First-principles data

r2SCAN+U and HSE06 gives AlTiO3 (P1) (remark: signs depend on the cell's orientation) an e31 component of the piezoelectric stress tensor of -0.15 C m⁻², an e32 component of the piezoelectric stress tensor of 0.17 C m⁻², an e33 component of the piezoelectric stress tensor of 0.11 C m⁻², an e34 component of the piezoelectric stress tensor of 0.09 C m⁻², an e35 component of the piezoelectric stress tensor of -0.34 C m⁻² and an e36 component of the piezoelectric stress tensor of 0.19 C m⁻².

r2SCAN+rVV10 predicts that Ba4GeP4 (P-43n) (at T = 600 K) has a Λ_median of heat-carrying phonons of 51 nm, a median heat-carrier speed of 2.1 km/s and a κ-weighted median phonon relaxation time of 22 ps.

HSE06 + spin-orbit coupling gives negative charge carriers (e⁻) in N2H9InP2O8 (Fdd2) a S at carrier concentration 1e+18 cm⁻³ and T = 300 K of -394 μV/K, a S at carrier concentration 1e+19 cm⁻³ and T = 300 K of -204 μV/K and a S at carrier concentration 1e+20 cm⁻³ and T = 300 K of -63 μV/K.

r2SCAN + spin-orbit coupling gives holes in CaGe4O9 (C2) (remark: The holes are so heavy that they may hop rather than move in bands, which the calculation assumes) a S at carrier concentration 1e+18 cm⁻³ and T = 900 K of 886 μV/K, a S at carrier concentration 1e+19 cm⁻³ and T = 900 K of 688 μV/K, a S at carrier concentration 1e+20 cm⁻³ and T = 900 K of 490 μV/K and a S at carrier concentration 1e+21 cm⁻³ and T = 900 K of 291 μV/K.

r2SCAN meta-GGA gives Na4Al3Ge3O12Br sodalite (at T = 600 K) a cubic anharmonic force as a percentage of the harmonic force at classical thermal displacements of 23, a percentage share of four-phonon interactions in the scattering of heat-conducting phonons of 20 and a coherences' conductivity κ_C as a percentage of total lattice thermal conductivity of 29.

r2SCAN meta-GGA predicts that EuCoOS (P63mc) has a vibrational free energy at 50 K of 42 meV atom⁻¹, a vibrational free energy at 100 K of 39 meV atom⁻¹, a vibrational free energy at 200 K of 23 meV atom⁻¹, a vibrational free energy at 298 K of -2 meV atom⁻¹, a vibrational free energy at 600 K of -120 meV atom⁻¹ and a vibrational free energy at 1000 K of -335 meV atom⁻¹.

r2SCAN+U gives Ba2Ti6O13 (C2/m) a Ba RMS displacement per axis at 0 K of 0.038 angstrom, a Ti RMS displacement per axis at 0 K of 0.039 angstrom and an O RMS displacement per axis at 0 K of 0.056 angstrom.

r2SCAN meta-GGA predicts that Y2MgIrO6 (P2_1/c) has a root-mean-square displacement of iridium atoms along a at 298 K of 0.054 angstrom, an rms vibrational amplitude of Ir in the b direction at 298 K of 0.050 angstrom, a square root of the c-axis mean-square displacement (MSD) of Ir at 298 K of 0.054 angstrom, a root-mean-square displacement of oxygen atoms along a at 298 K of 0.079 angstrom, an rms vibrational amplitude of O in the b direction at 298 K of 0.075 angstrom and a square root of the c-axis mean-square displacement (MSD) of O at 298 K of 0.081 angstrom.